Task: estimate the G0W0@ωB97X-D3(BJ)//ωB97X-D3(BJ) result for gaseous HfEtCl3 (name: trichloro(ethyl)hafnium) (remark: not checked against measurements).
Answer: binding energy of occupied level 13, counted from the highest, with levels of like energy grouped 24.8 eV

Task: estimate the G0W0@ωB97X-D3(BJ)//ωB97X-D3(BJ) result for gaseous TiClBr2 (name: dibromochlorotitanium) (remark: not checked against measurements).
Answer: binding energy of occupied level 13, counted from the highest, with levels of like energy grouped 24.1 eV and binding energy of occupied level 14, counted from the highest, with levels of like energy grouped 24.8 eV

Task: estimate the G0W0@ωB97X-D3(BJ)//ωB97X-D3(BJ) result for gaseous CrS2 (name: chromium disulfide) (remark: not checked against measurements; spin-contaminated).
Answer: binding energy of occupied level 13, counted from the highest, with levels of like energy grouped 11.4 eV, binding energy of occupied level 14, counted from the highest, with levels of like energy grouped 11.9 eV, binding energy of occupied level 15, counted from the highest, with levels of like energy grouped 20.0 eV, binding energy of occupied level 16, counted from the highest, with levels of like energy grouped 20.4 eV, binding energy of occupied level 17, counted from the highest, with levels of like energy grouped 20.9 eV and binding energy of occupied level 18, counted from the highest, with levels of like energy grouped 21.2 eV

Q: What does G0W0@ωB97X-D3(BJ)//ωB97X-D3(BJ) give for gaseous Mo(MeCp)2 (name: bis(methylcyclopentadienyl)molybdenum) (remark: not checked against measurements)?
A: The binding energy of occupied level 13, counted from the highest, with levels of like energy grouped is 13.1 eV, the binding energy of occupied level 14, counted from the highest, with levels of like energy grouped is 13.2 eV, the binding energy of occupied level 15, counted from the highest, with levels of like energy grouped is 13.4 eV, the binding energy of occupied level 16, counted from the highest, with levels of like energy grouped is 13.6 eV, the binding energy of occupied level 17, counted from the highest, with levels of like energy grouped is 14.5 eV and the binding energy of occupied level 18, counted from the highest, with levels of like energy grouped is 14.5 eV.

Q: What does G0W0@ωB97X-D3(BJ)//ωB97X-D3(BJ) give for gaseous MoF(NH2) (name: amidofluoromolybdenum) (remark: not checked against measurements)?
A: The binding energy of occupied level 13, counted from the highest, with levels of like energy grouped is 26.2 eV and the binding energy of occupied level 14, counted from the highest, with levels of like energy grouped is 34.3 eV.

Task: estimate the G0W0@ωB97X-D3(BJ)//ωB97X-D3(BJ) result for gaseous CoCp(thf) (name: (cyclopentadienyl)(tetrahydrofuran)cobalt) (remark: not checked against measurements).
Answer: binding energy of occupied level 13, counted from the highest, with levels of like energy grouped 12.6 eV, binding energy of occupied level 14, counted from the highest, with levels of like energy grouped 12.8 eV, binding energy of occupied level 15, counted from the highest, with levels of like energy grouped 12.8 eV, binding energy of occupied level 16, counted from the highest, with levels of like energy grouped 12.9 eV, binding energy of occupied level 17, counted from the highest, with levels of like energy grouped 13.0 eV and binding energy of occupied level 18, counted from the highest, with levels of like energy grouped 13.4 eV

Q: What does G0W0@ωB97X-D3(BJ)//ωB97X-D3(BJ) give for gaseous TaF4(NCO) (name: tetrafluoro(isocyanato)tantalum) (remark: not checked against measurements)?
A: The binding energy of occupied level 13, counted from the highest, with levels of like energy grouped is 19.3 eV, the binding energy of occupied level 14, counted from the highest, with levels of like energy grouped is 29.8 eV, the binding energy of occupied level 15, counted from the highest, with levels of like energy grouped is 35.3 eV, the binding energy of occupied level 16, counted from the highest, with levels of like energy grouped is 36.0 eV and the binding energy of occupied level 17, counted from the highest, with levels of like energy grouped is 37.0 eV.

Q: What does G0W0@ωB97X-D3(BJ)//ωB97X-D3(BJ) give for gaseous CoCp(C2Me2) (name: (2-butyne)(cyclopentadienyl)cobalt) (remark: not checked against measurements; a ground state's spin is unsure)?
A: The binding energy of occupied level 13, counted from the highest, with levels of like energy grouped is 10.4 eV, the binding energy of occupied level 14, counted from the highest, with levels of like energy grouped is 10.8 eV, the binding energy of occupied level 15, counted from the highest, with levels of like energy grouped is 11.5 eV, the binding energy of occupied level 16, counted from the highest, with levels of like energy grouped is 12.7 eV, the binding energy of occupied level 17, counted from the highest, with levels of like energy grouped is 12.7 eV and the binding energy of occupied level 18, counted from the highest, with levels of like energy grouped is 13.1 eV.